## Ni2CuAl4 in R3m, neutral Ni vacancy (next to 6 Al and 6 Ni), 28-atom cell
DFT-PBEsol results
density of electronic states g(E) within roughly 0.4 eV on either side of the Fermi level: 0.489 states/eV per atom

## S5 Se3 Sn3 W1 in No. 8, neutral point defect W_Sn (next to 5 S and 1 Se), calculated in a cell of 24 atoms
DFT (r2SCAN) results
density of electronic states g(E) within roughly 0.4 eV on either side of the Fermi level: 0.219 states/eV per atom

## ordered Hf₀.₇₅Ti₀.₂₅As in No. 156, substitutional vanadium on the titanium site, 1 out of 4
DFT (r2SCAN) results
density of electronic states g(E) within roughly 0.4 eV on either side of the Fermi level: 0.379 states/eV per atom
spin polarisation of the electronic states near the Fermi level: 2.22 %
net μ_spin per cell: 0.972 μB
highest spin magnetic moment among all atomic sites: 2.063 μB

## Ir5 Ti1 in No. 65
r2SCAN+D3(BJ)-ATM results
density of electronic states g(E) within roughly 0.4 eV on either side of the Fermi level: 0.766 states/eV per atom

## Mg3 Rh2 Y3 Zn1 in No. 157, point defect Hf_Y, 1 out of 9
DFT (r2SCAN) results
density of electronic states g(E) within roughly 0.4 eV on either side of the Fermi level: 0.628 states/eV per atom

## As1 Au1 Te1 in No. 62, neutral point defect Asᵢ, calculated in a cell of 24 atoms
DFT (r2SCAN) results
density of electronic states g(E) within roughly 0.4 eV on either side of the Fermi level: 0.296 states/eV per atom

## La6 Pd1 Pt2 Ru1 in No. 146, neutral point defect Hᵢ, calculated in a cell of 30 atoms
DFT (r2SCAN) results
density of electronic states g(E) within roughly 0.4 eV on either side of the Fermi level: 0.771 states/eV per atom

## ZrTi2VS8 in P-1, neutral S vacancy (site 3 of 4), 36-atom cell
hybrid DFT (HSE06) results
density of electronic states g(E) within roughly 0.4 eV on either side of the Fermi level: 0.025 states/eV per atom
spin polarisation of the electronic states near the Fermi level: 73.69 %
net μ_spin per cell: 5 μB
highest spin magnetic moment among all atomic sites: 1.763 μB

## Cu2 Fe1 In4 in No. 69
DFT (r2SCAN) results
density of electronic states g(E) within roughly 0.4 eV on either side of the Fermi level: 0.325 states/eV per atom
spin polarisation of the electronic states near the Fermi level: -17.46 %
highest spin magnetic moment among all atomic sites: 2.296 μB

## Ge3 Si4 Sn7 in No. 1, neutral point defect v_Si (site 1 of 4), calculated in a cell of 42 atoms
hybrid DFT (HSE06) results
remark: doubtful: a label or description may not fit the structure that was computed
density of electronic states g(E) within roughly 0.4 eV on either side of the Fermi level: 0.175 states/eV per atom

## ordered W₀.₅Mo₁.₅C in No. 3, neutral point defect v_C (site 4 of 4), calculated in a cell of 24 atoms
r2SCAN+SOC results
density of electronic states g(E) within roughly 0.4 eV on either side of the Fermi level: 0.536 states/eV per atom

## ordered NbWS₂.₅Se₁.₅ in No. 6
HSE06+D3(BJ) results
density of electronic states g(E) within roughly 0.4 eV on either side of the Fermi level: 0.338 states/eV per atom